Simulation summary

## hexagonal Al2RhTi (space group P-6m2)
r2SCAN meta-GGA results
remark: without LO-TO splitting
ω_max(Γ): 351 cm⁻¹

## RbIrSe2 (space group P-3m1)
r2SCAN meta-GGA results
remark: without LO-TO splitting
ω_max(Γ): 213 cm⁻¹

## cubic titanium disulphide (space group Fd-3m), [110]–[001] shear strain: +2.25%
r2SCAN meta-GGA results
remark: without LO-TO splitting
ω_max(Γ): 383 cm⁻¹

## rhombohedral ordered ZnS0.5Te0.5 (space group R3m)
DFT (PBEsol) results
remark: without LO-TO splitting
ω_max(Γ): 323 cm⁻¹

## hexagonal Hf2S (dihafnium sulfide) (space group P63/mmc), +1.2% isotropic strain within the (10-10) plane
DFT (PBEsol) results
remark: without LO-TO splitting
ω_max(Γ): 314 cm⁻¹

## rhombohedral Sn2SrN2 (space group R-3m)
rev-vdW-DF2 results
remark: without LO-TO splitting
ω_max(Γ): 499 cm⁻¹

## tetragonal InAg2Ni (space group I4/mmm), keeping the AuAg2In lattice
MACE-MPA-0 (machine-learned potential) results
remark: without LO-TO splitting
ω_max(Γ): 120 cm⁻¹

## monoclinic ordered In0.5Ga0.5S (space group P21/m)
MACE-MPA-0 (machine-learned potential) results
remark: without LO-TO splitting
ω_max(Γ): 382 cm⁻¹

## tetragonal Bi2Au2O2SSe (space group P4mm)
DFT-LDA results
remark: without LO-TO splitting
ω_max(Γ): 432 cm⁻¹

## tetragonal In2HgSrGe (space group I4mm), -2.4% isotropic strain within the (110) plane
rev-vdW-DF2 results
remark: without LO-TO splitting
ω_max(Γ): 185 cm⁻¹

## tetragonal NiTi2 (space group I4/mmm), -1.2% isotropic strain within the (001) plane
EAM (force field) results
remark: without LO-TO splitting
ω_max(Γ): 270 cm⁻¹

## hexagonal CuF3 (copper trifluoride) (space group P6322), -3% (10-10) biaxial strain, out-of-plane dimension fixed
PET-MAD-S 1.6 (machine-learned potential) results
remark: without LO-TO splitting
ω_max(Γ): 581 cm⁻¹

## cubic RuNb3 (space group Fm-3m), 10 GPa
CHGNet 0.3.0 (machine-learned potential) results
remark: without LO-TO splitting
ω_max(Γ): 144 cm⁻¹

## C40 vanadium disilicide (space group P6222), -1% isotropic strain within the (11-20) plane
DFT (PBEsol) results
remark: without LO-TO splitting
ω_max(Γ): 444 cm⁻¹

## cubic MoV3 (space group Fm-3m)
r2SCAN meta-GGA results
remark: without LO-TO splitting
ω_max(Γ): 286 cm⁻¹

## trigonal SnSe (stannous selenide) (space group P3m1), +1.2% isotropic strain within the (0001) plane
r2SCAN+rVV10 results
remark: without LO-TO splitting
ω_max(Γ): 196 cm⁻¹